Crystal & Space group & Case & expt. & Method & Remark & Formation enthalpy [eV atom⁻¹] \\
\hline
BiCr$_2$O$_6$Sb & R3 & - & - & PBE+U & - & -1.97 \\
lead zirconate & Pnma & - & - & PW91 & doubtful: it includes the strain energy of another functional's geometry & -2.53 \\
Ni$_2$PdPtSi$_4$ & Pm & - & - & LAK & doubtful: it includes the strain energy of another functional's geometry & -0.36 \\
As$_4$Li$_5$Ni$_3$O$_{16}$ & Pm & - & - & PBE+U & - & -1.84 \\
HfN$_2$V & P-6m2 & - & - & PET-OMat-S (machine-learned potential) & - & -1.23 \\
Al$_3$Cu$_2$ & P-3m1 & - & - & PBEsol & doubtful: it includes the strain energy of another functional's geometry & -0.17 \\
C$_2$N$_2$Ti$_5$Zr & C2 & - & - & WC & doubtful: it includes the strain energy of another functional's geometry & -1.14 \\
SeTe$_3$TiW & P3m1 & - & - & rSCAN & doubtful: it includes the strain energy of another functional's geometry & -0.51 \\
KLaNbO$_6$Ru & F-43m & - & - & vdW-DF-cx & doubtful: it includes the strain energy of another functional's geometry & -2.56 \\
MoSi$_4$V & Cmmm & - & - & PBEsol & doubtful: it includes the strain energy of another functional's geometry & -0.56 \\
Si$_2$Sn & I-4m2 & - & - & r2SCAN & doubtful: it includes the strain energy of another functional's geometry & 0.15 \\
Cd$_2$Cs$_2$S$_5$Sb$_2$Se & Cm & - & - & PET-MAD-S 1.6 (machine-learned potential) & - & -0.80 \\
SSeW & R3m & - & - & RPBE & doubtful: it includes the strain energy of another functional's geometry & -0.55 \\
Ge3N4 & P31c & - & Ge3N4 (phase not stated): formation enthalpy = -65.27 kJ/mol (298 K) & PBE & doubtful: it includes the strain energy of another functional's geometry & -0.03 \\
YAl2InN4 & Pmm2 & - & - & PET-OMat-S+D3(BJ) (machine-learned potential) & - & -0.97 \\
SbAlPAs & P3m1 & - & - & PBEsol & - & -0.06 \\
Al$_2$GaInN$_4$ & Pmm2 & - & - & PBEsol & - & -0.83 \\
15R-zinc sulfide & - & - & ZnS (phase not stated): formation enthalpy = -1.05 eV/atom (298 K) & PBEsol & - & -0.81 \\
InKSe$_2$ & I-42d & - & - & PET-OMat-S (machine-learned potential) & - & -0.89 \\
Mg$_3$O$_4$Zn & P2/m & - & - & PBEsol & doubtful: it includes the strain energy of another functional's geometry & -2.46 \\
GeNi$_2$PtSi$_2$ & Pm & - & - & vdW-DF-cx & - & -0.37 \\
Hg$_5$STe$_4$ & R3m & - & - & LDA & - & -0.13 \\
L12 MnPt$_3$ & Pm-3m & ferromagnetic order & - & optB88-vdW & - & -0.33 \\
Cl$_3$Cr$_2$I$_3$ & Amm2 & - & - & rev-vdW-DF2 & - & -0.94 \\